DFT results

Formula & Method & Remark & ΔrH(298 K) [kJ mol⁻¹] \\
\hline
gas-phase ligand exchange between SnCl2 and BH3 to form SnHCl and BH2Cl & PBE0-D3(BJ)//ωB97X-D3(BJ) & not checked against measurements & 47.3 \\